When the metathesis reaction SiH$_{2}$I$_{2}$ + SiF$_{4}$ → SiHFI$_{2}$ + SiHF$_{3}$ in the gas phase is calculated with ωB97X-D3(BJ), the length of the newly formed Si–F bond in the first product is 1.59 angstrom, the MBO of the newly formed Si–F bond in product 1 is 1.15, the Hirshfeld charge of Si in the first product is 0.33 e, the d(Si–H) of the new bond in the second product is 1.46 angstrom, the Mayer's bond order for the new silicon-hydrogen bond in the second-listed product is 0.97 and the net charge on Si in the second product from Hirshfeld population analysis is 0.61 e.
We ran HSE06 on a defect pair of Mg incorporated on the Ga sublattice and Cd incorporated on the Ga sublattice (Mg$_{Ga}$–Cd$_{Ga}$) in wurtzite gallium nitride (space group P6$_{3}$mc, #186) (charge -1, spin 1/2, about Cs symmetry, nucleus: N with 2 Ga at 1.91 Å, 1 Mg at 2.05 Å and 1 Cd at 2.25 Å, with the most spin) and found that its isotropic hyperfine parameter A$_{iso}$ of ¹⁴N is 19.6 MHz, its axial part b of the ¹⁴N hyperfine interaction (A∥ = a$_{iso}$ + 2b) is 30.8 MHz, its ¹⁴N NQCC is 4.95 MHz, its η$_{Q}$ is 0.47, its Voronoi spin population of the atom is 0.654 electrons and its net s-electron spin within the atom's projector augmented-wave sphere is 0.015 electrons.
When the reaction O-H* + Nb(OEt)5 → O-Nb(OEt)4* + EtOH (first ligand exchange) on hydroxylated α-Al$_{2}$O$_{3}$(0001) (15.3 bridging OH nm⁻²) (slab area 1.37 nm² per cell) is calculated with HSE06-D3(BJ)//r2SCAN+rVV10 (remark: not checked against measurements), the adsorption energy E$_{ads}$ of the reactant (negative = exothermic) is -2.08 eV, the E(separated products) − E(separated reactants) is -0.68 eV, the net energy change from isolated reactants to isolated products at the most favorable site examined is -1.39 eV, the reaction energy ΔE from non-interacting reactants to adsorbed products, desorption not included is -2.10 eV and the ΔE$_{des}$ (gaseous product) is 1.42 eV.
When a Si atom (bonded to H and 3 N) of intact adsorbed SiH(NMe2)3 on bare Co(0001) (coverage 1.19 per nm²) is calculated with PBEsol ΔSCF on r2SCAN+rVV10 geometries (remark: not checked against measurements; at best metastable, as a reacted form is lower), the core-level Si 2p3/2 binding-energy shift (relative to Si bonded to H and 3 N in gaseous SiH(NMe2)3, after adding the adsorbate-free surface's work function) is 0.09 eV.
We ran DD-r2SCAN + one-dimensional multiphonon theory with HSE06 coupling on a defect pair of C incorporated on the Si sublattice and Al incorporated on the Si sublattice (C$_{Si}$–Al$_{Si}$) in beta-silicon nitride (total spin moment of 1 μB in the 0 charge state and 0 μB in the -1 charge state, with a metastable structure in the -1 charge state) (remark: from an extrapolated curve; other routes probably dominate; such values missed their lab check badly, and real capture can be far faster) and found that its direct non-radiative multiphonon capture cross-section for holes at 300 K, defect initially in charge state -1 is 4.9e-17 cm².
We ran LAK on r2SCAN geometries on a Zn atom (bonded to 4 O; 3.25 Å from the defect) at an O vacancy with one H 2.3 Å away (charge -1; as H on metal; the missing O was bonded to 2 In and 1 Zn; the metals nearest to the vacant site are In at 1.6 Å, In at 1.8 Å, Zn at 2.3 Å, Zn at 2.8 Å and Zn at 3.3 Å) in amorphous phase of In-Ga-Zn-O with 2:1:2 cation stoichiometry (remark: such values missed their lab check; a learned potential made the glass; metals trap two of the electrons, and in HSE06 such forms are almost never as stable as charge +1; the sign means little, as η is near 1) and found that its C_Q(⁶⁷Zn) is 19.3 MHz.
We ran r2SCAN on r2SCAN+rVV10 geometries on an O atom (in C3CoNO4; bonded to C; O-C 1.17 Å) of reacted Co(CO)3(NO) (split into C2CoNO3 (on Ir) and CO (on Ir and O)) on (111) surface of iridium with 25% of its fcc hollows occupied by oxygen in a 2×2 superstructure (0.98 nm⁻² coverage) (remark: other products may be lower) and found that its ground-state QTAIM charge of O is -1.11 e, its final-state Bader charge of O, including the core-hole charge is -0.72 e and its adsorbate Bader electron gain in the core-hole state (overstates charge transfer) is 0.86.
When the gas-phase dissociation CoCp(C2Me2)⁻ → Co(C2Me2)⁻ + Cp (C2Me2: 2-butyne) is calculated with ωB97M-V//ωB97X-D3(BJ) (remark: not checked against measurements; a ground state's spin is unsure), the energy of dissociation at 0 K is 4.26 eV.
When a defect pair of interstitial Fe and substitutional B (Fe$_{i}$–B$_{Si}$) in diamond cubic silicon (space group Fd$\bar{3}$m, #227) (total spin moment of 4 μB in the +1 charge state and 3 μB in the 0 charge state) is calculated with DD-r2SCAN (remark: the carrier changes its orbital on the way; such barriers missed their lab check, and real ones can be far lower), the classical barrier for hole capture at charge state 0 (configuration-coordinate diagram) is 0.01 eV and the Marcus barrier for hole capture in charge state 0 is 0.01 eV.
When Ge solute substituting for Pd at the edge dislocation with Burgers vector 1/2⟨110⟩ in Pd (palladium) (space group Fm$\bar{3}$m, #225) (b = 1/2⟨110⟩, line direction ⟨112⟩, slip plane (111), defect spacing of 9.5 Å along the line) is calculated with RPBE on PBEsol geometries (remark: the same calculation in r2SCAN missed its lab check in other metals), the binding energy to the dislocation (positive = attractive) is 0.30 eV.
We ran rev-vdW-DF2 on an adatom of H on free-standing monolayer BiOCl (remark: the same atoms are lower as another defect; not checked against measurements) and found that its formation enthalpy of the neutral defect with respect to H$_{2}$(g) is 2.31 eV.
We ran r2SCAN on an O atom (bonded to 1 In, 1 Ga and 1 Zn; 3.99 Å from the defect) at an O vacancy with one H 2.3 Å away (charge -1; as H on metal; the missing O was bonded to 1 In and 2 Ga; the metals nearest to the vacant site are Ga at 1.7 Å, In at 1.7 Å, Ga at 2.2 Å, Zn at 3.2 Å and In at 3.2 Å) in amorphous phase of In-Ga-Zn-O with 2:1:1 cation stoichiometry (remark: such values missed their lab check; a learned potential made the glass; it may ionize in a larger cell; metals trap two of the electrons, and in HSE06 such forms are almost never as stable as charge +1) and found that its ¹⁷O quadrupolar coupling constant C_Q is 5.01 MHz and its asymmetry parameter η of the electric field gradient tensor is 0.73.
When an In atom (bonded to 5 O; to 6 O without the defect; 3.99 Å from the defect) at an O vacancy holding two H (charge +2; as one H on metal and a hydroxyl; the missing O was bonded to 3 In; nearest metals In at 1.9 Å, In at 2.3 Å, In at 2.7 Å, Zn at 3.3 Å and Zn at 3.4 Å) in indium zinc oxide (amorphous, 1 In per 1 Zn) is calculated with HSE06 on r2SCAN geometries (remark: such values missed their lab check, which had only other elements; a learned potential made the glass; includes a lasting rearrangement of the glass), the ¹¹⁵In NMR quadrupolar coupling parameter C_Q is 354 MHz.
We ran r2SCAN-D4/SMD//B3LYP-D4 with 12 explicit outer waters on the aqueous equilibrium [Sn(H2O)5]²⁺ + I⁻ ⇌ [SnI(H2O)5]⁺ (remark: the same calculation in ωB97M-V/SMD missed its lab check; the method's mean absolute error on like measurements is 2.9 log units) and found that its log10 K$_{assoc}$ at T = 25 °C is -4.2.
When Pd incorporated on the Mg sublattice (Pd$_{Mg}$) in magnesium aluminate spinel (space group Fd$\bar{3}$m, #227) is calculated with r2SCAN with HSE06 band edges, the lowest stable defect charge state is -2 e.
When Si–Si scission by aqueous N(CH$_{3}$)$_{4}$⁺/OH⁻ in Si(SiH$_{3}$)$_{2}$F-SiH$_{3}$ (Si cluster model) (3 extra explicit H2O, [preassociated etchant] = 1 M, associative mechanism) is calculated with ωB97M-V/C-PCM//B3LYP-D4 (remark: this method missed its lab check; the change with temperature is unreliable), the decadic logarithm of the Eyring–Polanyi rate per bond in s⁻¹ at 80 °C with the pre-formed etchant complex at 1 mol dm⁻³ is 9.1.
We ran RPBE//r2SCAN+rVV10 on the reaction Si2H6 → SiH3* + SiH3* (dissociative adsorption) on adsorbate-free Ta(110) (periodic surface cell, 1.23 nm²) (remark: not checked against measurements) and found that its energy of the product at the best site found, relative to the separated reactants is -2.95 eV.
We ran HSE06 on Ta on Zr's site in HfZrO4 (space group P21) (an ordered alloy) (remark: this method missed its lab check) and found that its lowest stable defect charge state is -3 e.
When a single gold adatom supported on monolayer PtSe$_{2}$ in the 1T phase is calculated with PBEsol (remark: the same calculation in r2SCAN+rVV10 missed its lab check on barriers), the lowest hopping diffusion barrier is 0.176 eV.
We ran RPBE//rev-vdW-DF2 on *CH$_{2}$N → *HCN + *H on NiAl(100) (Al-terminated) (remark: not checked against measurements) and found that its reaction energy at infinite separation of the adsorbed species is -0.11 eV.
We ran optB88-vdW//rev-vdW-DF2 on the reaction Cu(hfac)(cod)* → Cu(CF3C(O)CC(CF3)O)(cod)* + H* on Al-terminated θ-CuAl2(001) precovered with 3.8 C2H5 per nm² (1.83 nm² cell, cod: 1,5-cyclooctadiene, hfac: hexafluoroacetylacetonate) (remark: the same calculation in rev-vdW-DF2 missed its lab check on clean surfaces' barriers; the surface itself rearranges; the layer rearranges into a higher form than its reference, and a lower one may exist) and found that its E$_{TS}$ − E(gas-phase reactant) is -0.25 eV.
We ran optB88-vdW//rev-vdW-DF2 on the dissociative step C$_{2}$H$_{2}$* → 2 CH* on the Si-terminated Mo$_{3}$Si(110) slab precovered to 11.8 N nm⁻² (cell cross-section 1.35 nm^2) (remark: the same calculation in rev-vdW-DF2 missed its lab check on clean surfaces' barriers; the layer has a lower arrangement that the search missed; the surface itself rearranges; the layer rearranges into a lower form than its reference; may include a further rebuilding of the surface) and found that its ΔΔE_TS (covered − clean, each vs. gas phase) is 0.29 eV.
When adsorbed CH on tetragonal WSi$_{2}$(112) (Si termination, 12.1 O/nm² preadsorbed) (cell cross-section 1.24 nm^2) is calculated with r2SCAN+rVV10//rev-vdW-DF2 (remark: the same calculation in rev-vdW-DF2 missed its lab check on clean surfaces; the surface itself rearranges; the layer rearranges into a higher form than its reference, and a lower one may exist; may include a further rebuilding of the surface), the ΔE$_{f}$ [CH$_{4}$(g)/H$_{2}$(g) reference] is 1.65 eV and the change in adsorption energy relative to the clean surface (positive = weaker binding) is 0.85 eV.
We ran optB88-vdW//rev-vdW-DF2 on the dissociation step *Mo(CO)6 → *Mo(CO)5 + *CO on O/Mo(321) with 10.8 O atoms per nm² already on the surface (1.67 nm² cell) (remark: the same calculation in rev-vdW-DF2 missed its lab check on clean surfaces' barriers; an adsorbed state may be short-lived; the layer rearranges into a higher form than its reference, and a lower one may exist) and found that its activation energy (E$_{a}$) relative to the adsorbed reactant state is 0.66 eV.